Computed values

r²SCAN gives Zr2MnIr4Si3 (P-4m2) a Zr-site Vzz of 4.68 ×10²¹ V/m², an asymmetry parameter η of the Zr EFG tensor of 0.82, an abs(CQ) for Zr of 19.9 MHz, a maximum zirconium nuclear quadrupole resonance (NQR) frequency of 5.43 MHz, a Mn-site Vzz of 0.12 ×10²¹ V/m² and an asymmetry parameter η of the Mn EFG tensor of 0.00. r2SCAN+rVV10 gives the barium yttrium palladium telluride BaYPdTe3 (Cmcm) a Ba-site Vzz of -1.75 ×10²¹ V/m², an asymmetry parameter η of the Ba EFG tensor of 0.51, an abs(CQ) for Ba of 9.97 MHz, a maximum barium nuclear quadrupole resonance (NQR) frequency of 5.19 MHz, an Y-site Vzz of -1.09 ×10²¹ V/m² and an asymmetry parameter η of the Y EFG tensor of 0.71.